Computed values

- free-standing (100) slab of monoclinic (P21/c) Hf<sub>0.5</sub>Zr<sub>0.5</sub>O<sub>2</sub> with 6 cation layers, interleaved Hf and Zr planes, top and bottom surfaces each with 2 H<sub>2</sub>O adsorbed per 27 Å² cell: r²SCAN+rVV10 (remark: not checked against measurements; sensitive to the arrangement of H) unsigned vacuum potential jump ΔV<sub>vac</sub> between opposite faces 0.00 eV, ionisation energy minus that of the adsorbate-free film (taken from the bulk valence band edge, mean of both sides) -1.07 eV